{"compound": "O* + NH* → N* + OH* on W(110)", "method": "rev-vdW-DF2", "remark": "not checked against measurements", "reaction energy relative to isolated adsorbed species, without coadsorbate interactions [eV]": 1.07}
{"compound": "surface reaction BH₃(ads) + F(ads) → BH₂(ads) + HF(ads) on Mo(110) bearing 10.7 preadsorbed F per nm²", "system": "slab area 1.12 × 10⁻¹⁴ cm² per cell", "method": "rev-vdW-DF2", "remark": "not checked against measurements; the layer rearranges into a higher form than its reference, and a lower one may exist; an adsorbed state may be short-lived; the layer has a lower arrangement that the search missed", "reaction energy relative to isolated adsorbed species, without coadsorbate interactions [eV]": 0.85}
{"compound": "reaction Al(dmap)(CH3)2* → Al(dmap)(CH3)* + CH3* on Al-terminated θ-CuAl2(001)", "system": "dmap: 1-dimethylamino-2-propoxide", "method": "RPBE//rev-vdW-DF2", "remark": "this method puts whole depositions too far uphill", "reaction energy relative to isolated adsorbed species, without coadsorbate interactions [eV]": -0.42}
{"compound": "adsorbate-free Si(100)-p(2×2), buckled dimers", "system": "etch step (*Si)2(*SiCl)SiCl → the surface without it + SiCl2(g) (SiCl2 leaving, with its neighbour's Cl; once the site has reacted with 1 Cl2), periodic surface cell, 1.18 nm² in area", "method": "rev-vdW-DF2//r2SCAN+rVV10", "remark": "r2SCAN+rVV10 missed its lab check on desorption; for the first to leave a perfect terrace", "ΔE_rxn (to separated products) [eV]": 4.70, "E_des of the gaseous product [eV]": 2.30}
{"compound": "loss of one I atom from adsorbed MoI₄ to the surface, forming MoI₃* and I*, on Si-terminated MoSi₂(112) in the tetragonal phase", "method": "r2SCAN+rVV10//rev-vdW-DF2", "remark": "this method puts whole depositions too far uphill", "reaction energy relative to isolated adsorbed species, without coadsorbate interactions [eV]": -1.95}
{"compound": "amorphous TiO₂ with 4.1 OH per 100 Å² of surface", "system": "reaction O-H* + Ru(EtCp)2 → O-Ru(EtCp)* + EtCpH (Ru(EtCp)2 = bis(ethylcyclopentadienyl)ruthenium) at a full inhibitor layer of bis(dimethylamino)dimethylsilane (bound by SiMe2(NMe2)2 + H* → SiC4H12N* + C2H7N; 2.0 per nm²), 1.46 nm² of surface per supercell", "method": "optB88-vdW//r2SCAN+rVV10", "remark": "not checked against measurements; one patch of a glass that a learned potential made", "energy change of reaction from isolated reactants to adsorbed products [eV]": 0.62, "overall reaction energy, separated reactants to separated products [eV]": 1.60}
{"compound": "HfO₂ (amorphous, bare surface)", "system": "reaction MoO2Cl2 → MoO2Cl* + Cl* (dissociative adsorption), simulation box cross-sectional area: 1.19 nm2", "method": "r2SCAN+rVV10", "remark": "not checked against measurements; one patch of a glass that a learned potential made", "reaction energy ΔE_r with respect to the isolated reactants [eV]": -2.87, "reaction energy (from the separated reactants to the product, at the best site found) [eV]": -3.81}
{"compound": "the reaction PF3* → PF2* + F* on Si-terminated PtSi(011) (axes b < a < c)", "method": "RPBE//rev-vdW-DF2", "remark": "not checked against measurements", "reaction energy relative to isolated adsorbed species, without coadsorbate interactions [eV]": -1.57}
{"compound": "H-elimination step cyclo[C(CH₂CH₃)CH₂CH₂CH₂CHCH]* → cyclo[C(CH₂CH₃)CH₂CH₂CHCHCH]* + H* on an Ru(101̄1) slab", "method": "r2SCAN+rVV10//rev-vdW-DF2", "remark": "not checked against measurements", "reaction energy relative to isolated adsorbed species, without coadsorbate interactions [eV]": -0.63}
{"compound": "the reaction acac* + N2H4* → Hacac* + NH2NH* on Ir(211)", "system": "Hacac: acetylacetone (enol), acac: acetylacetonate", "method": "rev-vdW-DF2", "remark": "not checked against measurements", "reaction energy relative to isolated adsorbed species, without coadsorbate interactions [eV]": 0.07}
{"compound": "amorphous LaAlO3", "system": "reaction La-O + NH3 → La-NH2 + H-O of one molecule with one La-O bond, lowest found in a search over such bonds", "method": "r2SCAN on r2SCAN+rVV10 geometries", "remark": "the same calculation in r2SCAN+rVV10 missed its lab check on reaction energies; a learned potential made the glass; the search is unsure in glasses with a metal; the attacked bond doesn't fully break", "Δ_rE relative to the infinitely separated molecule and glass, negative if exoergic [eV]": -0.48}
{"compound": "CH₃CHCH₂(a) → CH₃CHCH(a) + H(a) on the Si-terminated (111) face of NiSi₂", "method": "rev-vdW-DF2", "remark": "not checked against measurements", "reaction energy relative to isolated adsorbed species, without coadsorbate interactions [eV]": 0.30}
{"compound": "the reaction BHCl2* → BHCl* + Cl* on Cu(111)", "method": "r2SCAN+rVV10//rev-vdW-DF2", "remark": "not checked against measurements", "reaction energy relative to isolated adsorbed species, without coadsorbate interactions [eV]": -0.22}
{"compound": "bare Si0.5Ge0.5(100), with buckled dimers (p(2×2))", "system": "etch step (*Ge)2(*SiBr)GeBr → (*Ge)2GeBr2 + *Si (Br moving from its neighbour; once the site has reacted with 1 Br2), periodic surface cell, 1.22 nm² in area", "method": "HSE06-D3(BJ)//r2SCAN+rVV10", "remark": "not checked against measurements; one random arrangement of the alloy; other bonds change too", "reaction energy (to the product, at the best site found) [eV]": 2.51}
{"compound": "amorphous SiO₂ with 4.1×10¹⁴ OH/cm²", "system": "reaction O-H* + (O)2Sn(NMe2)2* → (O)3Sn(NMe2)* + HNMe2 (later ligand exchange; following O-H* + Sn(NMe2)4 → O-Sn(NMe2)3* + HNMe2 and then O-H* + O-Sn(NMe2)3* → (O)2Sn(NMe2)2* + HNMe2; the grafted Sn is bonded to two O of the surface), slab model with a 1.45 nm² lateral cell", "method": "r2SCAN+rVV10", "remark": "not checked against measurements; may be largely strain; one patch of a glass that a learned potential made", "reaction energy with products at infinite separation [eV]": 0.59, "ΔE_r to the adsorbed product state, prior to desorption [eV]": -0.87, "product desorption energy [eV]": 1.46}
{"compound": "surface reaction CH₃NC(ads) → CH₂NC(ads) + H(ads) on ScSi(010) with mixed Sc/Si termination (c < a < b)", "method": "optB88-vdW//rev-vdW-DF2", "remark": "not checked against measurements", "reaction energy relative to isolated adsorbed species, without coadsorbate interactions [eV]": 0.31}